DFT results

When YCo2P2 in P4/nmm is calculated with HSE06, the density of states within about 0.2 eV of the Fermi level is 0.300 states/eV per atom, the spin polarisation near the Fermi level is -6.57 % and the largest spin moment on one atom is 1.105 μB.

We ran HSE06 on Ta substituting for W in NbW3CN3 in P-6m2 (1 in 9) and found that its substitution energy is -2.14 eV.

When Cd substituting for Cu in TiNiCuZn in F-43m (1 in 8) is calculated with r²SCAN+rVV10, the substitution energy is 0.95 eV.

We ran HSE06 on a film with its surfaces parallel to the (100) planes of AuPd (~9 Å thick ({0001} of the parent hexagonal lattice), outermost Au replaced by Hg) (remark: doubtful: the cells may differ in a second way, such as a distortion that only some of them made, so their differences needn't come from the stated change) and found that its density of states within about 0.2 eV of the Fermi level is 0.294 states/eV per atom.

We ran r2SCAN on the (11-20) surface of YAuO2 in R-3m (12.4 Å film) and found that its theoretical band gap is 2.78 eV.

When the (11-20) surface of La2PAs in R-3m (4.3 Å film) is calculated with vdW-DF-C09, the ionization potential is 3.48 eV.

When the (110) surface of SiW in P4/nmm (thickness t = 11.2 Å) is calculated with mBEEF (remark: doubtful: it includes the strain energy of another functional's geometry), the surface energy is 2.51 J/m².

When the (110) surface of Heusler Pd2SnTi in Fm-3m (thickness t = 6.8 Å) is calculated with r2SCAN, the mean distance to the nearest neighbour is 2.712 Å, the distance between the film's outermost nuclei is 4.862 Å and the shortest distance between two atoms is 2.654 Å.